First-principles data

[r²SCAN] RbCuWO4 (I-4), -1.5% biaxial strain in the (001) plane: mean atomic volume = 18.4 Å³/atom
[GGA-PBEsol] WCo2 (Fd-3m): elastic stiffness coefficient c44 = 184.7 GPa, highest spin magnetic moment among all atomic sites = 0.159 μ_B, ν_H = 0.282, v_L (polycrystal) = 6.103 km/s, transverse acoustic velocity v_T in polycrystalline form = 3.361 km/s, Debye temperature (elastic) = 492.7 K
[r²SCAN] tetragonal MgBeSi2P4 (I-4, no. 82): a = 5.365 angstrom, lattice parameter c = 10.41 angstrom, ρ_calc = 2.366 g/cc, mean nearest-neighbour (NN) spacing = 2.268 angstrom
[r²SCAN] monoclinic SrAg2SnS3Se (P2, no. 3): theoretical band gap = 0.50 eV
[r²SCAN+D3(BJ)] dehydroxylated pyrophyllite (Al2Si4O11): conduction-band effective mass = 0.51 m0
[GGA-PBEsol] rhombohedral CdHg3BeTe5 (R3m, no. 160): mean atomic volume = 32.0 Å³/atom
[HSE] CuAlTe2 (I-42d), +1.5% biaxial strain in the (001) plane: mean atomic volume = 28.0 Å³/atom
[GGA-PBEsol] Ge9Sn (I-4), +1.6% biaxial strain in the (001) plane: mean atomic volume = 24.5 Å³/atom